{"formula": "rutile-type iridium(IV) oxide", "case": "neutral vacant Ir site (Va_Ir), 24-atom simulation cell, Ir-rich chemical potentials", "xc": "PET-OMat-S (machine-learned potential)", "formation enthalpy [eV]": 2.63}